We ran AM05 on CaAsP [Pm] (remark: doubtful: it includes the strain energy of another functional's geometry) and found that its energy of mixing from CaAs2 and CaP2 in the P21/m structure is 26.51 meV/atom.